Calculated properties

At the r2SCAN level, Ag2HgGeSe2Te2 in Fmm2 (-3% uniaxial strain along [100]) shows an E_strain of 2.857 meV per atom and an applied uniaxial stress (σ > 0 for tension) of -1.059 GPa.
According to PBEsol, monoclinic Ag2GeHgSSe3 in Cm ((001) in-plane biaxial strain of +1%, no out-of-plane cell relaxation) has an E_strain of 1.784 meV per atom and a ⟨σ∥⟩ (tension positive) of 1.116 GPa.
At the PBEsol level, chalcopyrite cadmium germanium phosphide (biaxial ε∥ = -0.5%, (001) plane) shows an E_strain of 0.342 meV per atom and a ⟨σ∥⟩ (tension positive) of -0.498 GPa.
According to PBEsol, hexagonal AgLiNaSb in P6_3mc (biaxial ε∥ = -1%, (0001) plane) has an E_strain of 1.279 meV per atom and a ⟨σ∥⟩ (tension positive) of -0.982 GPa.
According to r2SCAN, InAlSb2 in P3m1 (-2.25% biaxial strain in the (0001) plane, other dimensions held) has an E_strain of 13.00 meV per atom and a ⟨σ∥⟩ (tension positive) of -3.016 GPa.
At the r2SCAN level, cadmium tin phosphide chalcopyrite ([110]–[001] shear strain: +4.5%) shows an E_strain of 6.936 meV per atom and a tangential stress of 1.933 GPa.
At the PET-OMAD-S (machine-learned potential) level, cubic Cu4MgSn in F-43m (biaxial ε∥ = +2%, (001) plane) shows an E_strain of 5.260 meV per atom and a ⟨σ∥⟩ (tension positive) of 2.889 GPa.
According to r2SCAN, rhombohedral aluminum nitride (AlN) in R3m (+1.6% [0001] uniaxial strain) has an E_strain of 3.377 meV per atom and an applied uniaxial stress (σ > 0 for tension) of 6.688 GPa.